1. Zr3W in Immm, #71: PET-OMat-S (machine-learned potential) E_f 0.10 eV atom⁻¹